First-principles data

r²SCAN ΔSCF on r²SCAN+rVV10 geometries gives a surface Ru atom (bonded to H and 9 Ru, and to Si of the adsorbate; 1.2 Å below the adsorbate-free surface's top heavy atom) beside reacted SiH2Cl2 (split into ClHSi (on O and Ru), H (on Ru) and Cl (on Ru)) on Ru(0001)-(2×2) with 0.25 ML of O in hcp sites (adsorbed at an areal density of 0.99/nm²) (remark: its lab check passed, but had no case like this; other products may be lower) a Ru 3d5/2 core-level binding energy (CLBE, Fermi-level reference, aligned to one measured peak) of 279.75 eV, a Ru 3d5/2 BE shift from the substrate signal of -0.24 eV, a Ru 3d5/2 BE shift from the substrate line (initial-state part only) of -0.34 eV and a Ru 3d5/2 final-state shift vs. the substrate line of 0.10 eV.